Computed values

| Formula | Symmetry | Case | Method | Remark | Result |
|---|---|---|---|---|---|
| Ag$_{3}$Pt$_{13}$ | Amm2 | Zn incorporated on the Ag sublattice (next to 1 Ag and 11 Pt), 1 out of 6 | DFT (r2SCAN) | - | density of states within about 0.4 eV of the Fermi level 1.090 states/eV per atom |
| Al$_{3}$Zn$_{2}$Y$_{3}$ | Cmcm | (110) face, 8.1 Å thick film | DFT (PBEsol) | - | surface energy 1.50 J/m2 |
| Li$_{3}$ClI$_{2}$ | Imm2 | - | PET-OMat-S (machine-learned potential) | - | lowest optical phonon at the zone centre (negative if imaginary) 44.26 cm⁻¹ |
| ScInAl2N4 | C2/m | - | HISS | - | calculated widest gap near the Fermi level 3.922 eV; calculated gap between filled and empty levels 3.922 eV |
| ZnCa$_{5}$O$_{6}$ | C2/m | (010) face, 5.0 Å thick film | DFT (PBEsol) | - | electron affinity 1.78 eV |
| Ga$_{2}$InP$_{2}$Sb | Cm | (010) face, 4.1 Å thick film | vdW-DF | - | electron affinity 3.42 eV |
| Mo2C | Pnnm | (010) surface, 13.0 Å film | optB88-vdW | - | density of states within about 0.2 eV of the Fermi level 0.653 states/eV per atom |
| Bi$_{2}$Se$_{2}$Te | - | S incorporated on the Se sublattice (3-fold site) in a sheet, with 7.14% sulfur | sX-LDA | doubtful | ionization energy 6.00 eV |
| LaSrTeSe | R3m | (11$\bar{2}$0) face, 11.0 Å thick film | DFT (r2SCAN) | - | surface energy 0.76 J/m2 |
| Al$_{2}$Ni$_{2}$TaGe | I4/mmm | - | DFT-LDA | doubtful: it includes the strain energy of another functional's geometry | energy of mixing from TaNi2Al3 and TaNi2Ge3 in the P4/mmm structure -46.89 meV/atom |
| GaAu$_{2}$Mg$_{3}$Ca$_{2}$ | Cm | - | hybrid DFT (HSE06) | - | calculated band gap 0.00 eV |
| ordered Hf$_{0.5}$Ti$_{0.5}$NbO$_{4}$ | Pm | Se incorporated on the O sublattice (site 1 of 8), 1 out of 16 | DFT (r2SCAN) | - | mean distance from the doped site to its 3 nearest neighbours 2.655 Å; change in volume per atom -1.151 % |
| SnIn$_{3}$Zn$_{4}$Ba$_{2}$ | C222 | - | DFT (r2SCAN) | - | density of states within about 0.4 eV of the Fermi level 0.386 states/eV per atom |
| ordered Cd$_{0.875}$Zn$_{0.125}$S$_{0.625}$Se$_{0.375}$ | P3m1 | neutral antisite S on the Se sublattice (site 3 of 3), supercell size: 48 atoms, reference: pure elements | PET-OMat-S (machine-learned potential) | - | formation energy -0.15 eV |
| SnHf$_{2}$S$_{4}$Se$_{2}$ | P3m1 | neutral antisite Se on the S sublattice (site 4 of 4), supercell size: 36 atoms, reference: pure elements | PET-MAD-S 1.6+D3(BJ) (machine-learned potential) | - | formation energy 0.54 eV |
| pyrochlore V$_{2}$Y$_{2}$O$_{7}$ | - | - | PBEsol+DMFT | - | largest lasting moment of a d shell in the paramagnet 0.985 μB; largest instantaneous moment of a d shell 1.522 μB |
| Ta2Al | I41/amd | (001) surface, 12.9 Å film | EAM (force field) | - | surface energy 1.10 J/m2 |
| spinel Co$_{2}$LiO$_{4}$ | - | neutral vacant O site, 28-atom simulation cell | DFT (r2SCAN) | - | mean outward shift of the defect site's first shell of neighbours 0.088 Å; largest shift of a host atom 0.265 Å |
| ordered CdS$_{0.5}$Se$_{0.5}$ | P3m1 | (11$\bar{2}$0) face, 4.2 Å thick film | DFT (r2SCAN) | - | ionization energy 6.28 eV |
| Tl$_{2}$CuAgCl$_{6}$ | I4/mmm | (100) face, 13.7 Å thick film | DFT (r2SCAN) | - | surface energy 0.24 J/m2 |
| Pd$_{4}$Mn | I4/m | (110) face, 12.9 Å thick film | DFT (PBEsol) | not the ground state | density of states within about 0.2 eV of the Fermi level 1.208 states/eV per atom; spin polarisation near the Fermi level 26.49 %; largest spin moment on one atom 3.983 μB |
| cubic antiperovskite Ca$_{3}$GeO | - | C incorporated on the O sublattice, 1 out of 8 | N12 | doubtful: the moment doesn't fit the electron count, so bands are partly filled on this k-mesh | net spin moment of the cell 1.238 μB; largest spin moment on one atom 0.133 μB |
| PdRu$_{3}$Zr$_{2}$Si$_{3}$ | Amm2 | - | hybrid DFT (HSE06) | - | density of states within about 0.2 eV of the Fermi level 0.479 states/eV per atom |
| ZnMn$_{3}$F$_{8}$ | C222 | neutral vacant F site (site 3 of 3), 36-atom simulation cell | hybrid DFT (HSE06) | not the ground state | calculated widest gap near the Fermi level 1.872 eV; calculated gap between filled and empty levels 1.872 eV; net spin moment of the cell 44 μB; largest spin moment on one atom 4.491 μB |